Computed values

compound, symmetry, theory, Reuss bulk modulus at 300 K by a learned potential [GPa]
Tl4Te3, I-43d, "a learned potential, Reuss's bound at 300 K, on a structure that the potential relaxed and DFT didn't", 32.1